{"compound": "tetragonal Al2 Cu2 Ti1", "space_group": "I4/mmm, No. 139", "method": "DFT (r2SCAN)", "density of states within about 0.2 eV of the Fermi energy [states/eV per atom]": 0.337, "electron spin polarization in an energy window around EF [%]": 19.84, "highest spin magnetic moment among all atomic sites [Bohr magnetons]": 0.717}
{"compound": "Sr2NiCuSb2", "space_group": "P-6m2", "method": "PBEsol+DMFT", "largest persistent d-electron local moment in the paramagnet [Bohr magnetons]": 0.310, "max. instantaneous d moment [Bohr magnetons]": 0.939, "quasiparticle mass renormalization": 1.792}
{"compound": "orthorhombic Ca1 Ru1 Zn1", "space_group": "Imma, No. 74", "method": "DFT (r2SCAN)", "room-temperature resistivity [μΩ cm]": 35.4}
{"compound": "rhombohedral As4 Ga2 In5 Sb3", "space_group": "R3m, No. 160", "system": "uniaxial strain ∥ [0001]: -3.6%, transverse dimensions constant", "method": "DFT-PBEsol", "remark": "without LO-TO splitting", "highest optical phonon frequency at Γ [cm⁻¹]": 254}